r2SCAN+rVV10 on rescaled rev-vdW-DF2 geometries run on F diffusion into the Si-terminated hexagonal MoSi2(10-11) surface, 5.6 at./nm² of adsorbed F (4 per simulation cell), weakest-bound atom migrating from the shallower (≤ 2.15 Å) to the deeper (2.15–4.3 Å) subsurface region, most stable site in each, others as surface spectators (remark: not checked against measurements; metastable, as a structure with a displaced host atom lies lower; the saddle leads to a state with a displaced host atom; not the effective barrier, as the route passes a lower minimum that would trap the atom) finished: energy of the saddle point relative to the starting site, without zero-point energy = 0.47 eV
BEEF-vdW on rescaled rev-vdW-DF2 geometries run on inward diffusion of F at the Si/Ti-terminated C54-TiSi2(131) surface, axes a < b < c, the most weakly bound atom of an adsorbed layer of 5.4 F atoms/nm² (4 per cell), with the others left on the surface, from its most stable site up to 2.15 Å deep to that 2.15 to 4.3 Å deep (remark: not checked against measurements; the saddle leads to a state with a displaced host atom; not the effective barrier, as the route passes a lower minimum that would trap the atom) finished: energy of the saddle point relative to the starting site, without zero-point energy = 1.92 eV